First-principles data

According to HSE06, the Fe-Cl pair (Fe_Ga–Cl_O) in beta-Ga2O3 (C2/m, No. 12) (charge +1, spin 5/2, on the O site with 3 Ga at a mean 1.91 Å and the Ga site with 6 O at a mean 2.00 Å, about C1 symmetry, nucleus: O with 2 Ga at 1.84 to 1.85 Å and 1 Fe at 1.93 Å, 1.93 Å from the atom with the most spin) has a ¹⁷O A_iso of -15.6 MHz, a ¹⁷O anisotropic HFCC A_aniso (A∥ = A_iso + 2A_aniso) of 1.77 MHz, a ¹⁷O CQ of 5.71 MHz, a η of 0.18, an integrated spin magnetization in the atom's Voronoi volume of 0.129 electrons and a s contribution to the site's PAW-sphere spin magnetisation of 0.009 electrons. According to PBEsol on HSE06 geometries, the Ge-Cl pair (Ge_Zr–Cl_O) in monoclinic ZrO2 (charge 0, spin 1/2, on the O site with 3 Zr at a mean 2.09 Å, about C1 symmetry, nucleus: O with 1 Ge at 1.82 Å and 2 Zr at 2.06 to 2.17 Å, 1.82 Å from the atom with the most spin) (remark: this charge is never the stable one) has a ¹⁷O A_iso of -30.5 MHz, a ¹⁷O anisotropic HFCC A_aniso (A∥ = A_iso + 2A_aniso) of -8.21 MHz, a ¹⁷O CQ of -3.76 MHz and an integrated spin magnetization in the atom's Voronoi volume of 0.051 electrons. According to HSE06, the Ga-Ga pair (Ga_Mg–Ga_Mg) in MgO (charge -1, spin 1/2, about C2h symmetry, nucleus: O with 5 Mg at 2.01 to 2.11 Å, 2.44 Å from the atom with the most spin, mean of 2 alike) (remark: this charge is never the stable one) has a ¹⁷O A_iso of -58.5 MHz, a ¹⁷O anisotropic HFCC A_aniso (A∥ = A_iso + 2A_aniso) of -7.17 MHz, a ¹⁷O CQ of 0.21 MHz, a η of 0.46, an integrated spin magnetization in the atom's Voronoi volume of 0.051 electrons and a s contribution to the site's PAW-sphere spin magnetisation of 0.007 electrons. According to HSE06, the Li-Hf pair (Li_i–Hf_Si) in α-quartz SiO2 (charge 0, spin 1/2, about C2 symmetry, nucleus: O with 2 Si at 1.61 Å, 3.43 Å from the atom with the most spin, mean of 2 alike) (remark: this charge is never the stable one) has a ¹⁷O A_iso of -22.8 MHz, a ¹⁷O anisotropic HFCC A_aniso (A∥ = A_iso + 2A_aniso) of -1.14 MHz, a ¹⁷O CQ of -5.56 MHz, a η of 0.19, an integrated spin magnetization in the atom's Voronoi volume of 0.033 electrons and a s contribution to the site's PAW-sphere spin magnetisation of 0.002 electrons. According to DD-PBE0 on HSE06 geometries, a Sc dopant on an Al site in alpha-Al2O3 (charge -1, spin 1/2, about C1 symmetry, nucleus: O with 3 Al at 1.81 to 1.95 Å and 1 Sc at 2.19 Å, 2.19 Å from the atom with the most spin, the 2nd highest in isotropic coupling's size of 3 such) has a ¹⁷O A_iso of -5.71 MHz, a ¹⁷O anisotropic HFCC A_aniso (A∥ = A_iso + 2A_aniso) of -1.74 MHz, a ¹⁷O CQ of 2.96 MHz and an integrated spin magnetization in the atom's Voronoi volume of 0.021 electrons. According to r2SCAN on HSE06 geometries, the Li-Ti pair (Li_i–Ti_Hf) in monoclinic HfO2 (P2_1/c, No. 14) (charge -1, spin 1, about C1 symmetry, nucleus: O with 2 Hf at 2.00 to 2.08 Å, 1 Li at 2.07 Å and 1 Ti at 2.19 Å, 2.19 Å from the atom with the most spin) (remark: in a test radical the isotropic part was over 25% off the all-electron value) has a ¹⁷O A_iso of -0.05 MHz and a ¹⁷O anisotropic HFCC A_aniso (A∥ = A_iso + 2A_aniso) of -0.68 MHz. According to DD-PBE0 on HSE06 geometries, a Bi dopant on an Y site in cubic Y2O3 (Ia-3, No. 206) (charge -3, spin 1/2, on the Y site with 6 O at a mean 2.28 Å, about C1 symmetry, nucleus: O with 3 Y at 2.13 to 2.37 Å and 1 Bi at 2.41 Å, 2.41 Å from the atom with the most spin) (remark: this charge is never the stable one) has a ¹⁷O A_iso of -21.5 MHz, a ¹⁷O anisotropic HFCC A_aniso (A∥ = A_iso + 2A_aniso) of -9.69 MHz, a ¹⁷O CQ of -2.53 MHz and an integrated spin magnetization in the atom's Voronoi volume of 0.078 electrons. At the DD-PBE0 on HSE06 geometries level, a Tc dopant on a Ti site in antiferrodistortive SrTiO3 (charge +2, spin 1/2, about C1 symmetry, nucleus: O with 1 Ti at 1.96 Å, 1 Tc at 1.98 Å and 2 Sr at 2.73 to 2.75 Å, 1.98 Å from the atom with the most spin) (remark: some of the distortion may be the host's own) shows a ¹⁷O A_iso of -0.97 MHz, a ¹⁷O anisotropic HFCC A_aniso (A∥ = A_iso + 2A_aniso) of -7.76 MHz, a ¹⁷O CQ of -2.90 MHz and an integrated spin magnetization in the atom's Voronoi volume of 0.052 electrons. According to DD-PBE0 on HSE06 geometries, the N-Al pair (N_O–Al_Ge) in quartz-type GeO2 (charge +1, spin 1/2, about C1 symmetry, nucleus: O with 2 Ge at 1.72 to 1.75 Å, 3.0 Å from the atom with the most spin) has a ¹⁷O A_iso of -3.83 MHz, a ¹⁷O anisotropic HFCC A_aniso (A∥ = A_iso + 2A_aniso) of -2.34 MHz, a ¹⁷O CQ of -8.19 MHz and an integrated spin magnetization in the atom's Voronoi volume of 0.011 electrons. At the HSE06 level, Cu on Zn's site next to In on Zn's site in wurtzite ZnO (P63mc) (charge +1, spin 1/2, about C1 symmetry, nucleus: O with 1 Cu at 1.91 Å and 3 Zn at 1.96 to 1.99 Å, 1.91 Å from the atom with the most spin) shows a ¹⁷O A_iso of -12.1 MHz, a ¹⁷O anisotropic HFCC A_aniso (A∥ = A_iso + 2A_aniso) of -9.37 MHz, a ¹⁷O CQ of -0.84 MHz, a η of 0.61, an integrated spin magnetization in the atom's Voronoi volume of 0.049 electrons and a s contribution to the site's PAW-sphere spin magnetisation of 0.002 electrons. According to r2SCAN on HSE06 geometries, an Y dopant on a La site in hexagonal La2O3 (P-3m1, No. 164) (charge +1, spin 1/2, about C1 symmetry, nucleus: O with 5 La at 2.77 to 2.85 Å, 1 Y at 2.92 Å and 6 O at 2.96 to 3.14 Å, with the most spin) (remark: in a test radical the isotropic part was over 25% off the all-electron value) has a ¹⁷O A_iso of -75.3 MHz and a ¹⁷O anisotropic HFCC A_aniso (A∥ = A_iso + 2A_aniso) of -101 MHz. At the HSE06 level, a Tc dopant on a Ti site in rutile (TiO2) (charge -1, spin 1, about D2h symmetry, nucleus: O with 3 Ti at 1.93 to 1.99 Å, 5.39 Å from the atom with the most spin, mean of 4 alike) shows a ¹⁷O A_iso of -0.25 MHz, a ¹⁷O anisotropic HFCC A_aniso (A∥ = A_iso + 2A_aniso) of -0.17 MHz, an integrated spin magnetization in the atom's Voronoi volume of 0.002 electrons and a p-orbital spin population in the atom's PAW sphere of 0.001 electrons. At the PBEsol on HSE06 geometries level, N on O's site next to P on Si's site in ZrSiO4 (I41/amd) (charge +1, spin 1/2, about Cs symmetry, nucleus: O with 1 Si at 1.63 Å and 2 Zr at 2.12 to 2.32 Å, 2.82 Å from the atom with the most spin, mean of 2 alike) shows a ¹⁷O A_iso of -5.90 MHz, a ¹⁷O anisotropic HFCC A_aniso (A∥ = A_iso + 2A_aniso) of -5.53 MHz and an integrated spin magnetization in the atom's Voronoi volume of 0.034 electrons. According to HSE06, the Y-Si pair (Y_Hf–Si_Hf) in zircon-type HfSiO4 (charge -2, spin 1/2, about C1 symmetry, nucleus: O with 2 Si at 1.65 to 1.74 Å and 1 Y at 2.32 Å, 1.74 Å from the atom with the most spin) has a ¹⁷O A_iso of -29.2 MHz, a ¹⁷O anisotropic HFCC A_aniso (A∥ = A_iso + 2A_aniso) of -7.59 MHz, a ¹⁷O CQ of -4.40 MHz, a η of 0.76, an integrated spin magnetization in the atom's Voronoi volume of 0.043 electrons and a s contribution to the site's PAW-sphere spin magnetisation of 0.003 electrons. According to PBEsol on HSE06 geometries, the H-La pair (H_i–La_Hf) in ordered Hf0.5Zr0.5O2 (Pc, No. 7) (polar orthorhombic phase, Hf and Zr in alternate (001) planes, charge +1, spin 1/2, about C1 symmetry, nucleus: O with 2 Hf at 2.04 to 2.14 Å and 1 Zr at 2.15 Å, 4.55 Å from the atom with the most spin) (remark: a lower, rearranged state exists) has a ¹⁷O A_iso of -2.47 MHz, a ¹⁷O anisotropic HFCC A_aniso (A∥ = A_iso + 2A_aniso) of -6.25 MHz, a ¹⁷O CQ of 1.08 MHz and an integrated spin magnetization in the atom's Voronoi volume of 0.040 electrons.